Computed values

crystal  space group  theory  result
Ca<sub>2</sub>As (calcium arsenide)  Fm-3m, #225  r²SCAN+rVV10  mean Bader charge on calcium atoms 1.29 e; mean Bader charge on arsenic atoms -2.58 e
Tb<sub>2</sub>AuAl<sub>6</sub>Si<sub>4</sub> (terbium gold aluminum silicide)  R-3m, #166  r2SCAN  Tb 5d partial density of states at the Fermi level per eV per Tb atom 0.53; Au 5d partial density of states at the Fermi level per eV per Au atom 0.023; Al 3p partial density of states at the Fermi level per eV per Al atom 0.12; Si 3p partial density of states at the Fermi level per eV per Si atom 0.11
Zr-In compound Zr<sub>4</sub>In<sub>3</sub>  P6/mmm, #191  r2SCAN  L* 78; CIELAB a* 2; CIE 1976 b* coordinate 4; chroma (C*<sub>ab</sub>) 5
Sc-Ag-Ga compound ScAgGa<sub>6</sub>  Cmmm, #65  r2SCAN  scandium 3d occupation number per atom 2.0; scandium 3d band centre (filled states only, Fermi level at zero) -2.17 eV; silver 4d occupation number per atom 9.7; silver 4d band centre (filled states only, Fermi level at zero) -5.63 eV; gallium 4s occupation number per atom 1.2; gallium 4s band centre (filled states only, Fermi level at zero) -5.95 eV